formula & symmetry & functional & result \\
\hline
Ba2Ge2AsP3 & C2 & r²SCAN & mean separation ⟨d⟩ between phosphorus and its 2 closest neighbors 2.337 Å; mean separation ⟨d⟩ between arsenic and its 2 closest neighbors 2.442 Å \\
Ba$_2$HgAsP & Cmc2$_1$, orthorhombic & HSE & mean separation ⟨d⟩ between phosphorus and its 2 closest neighbors 2.660 Å \\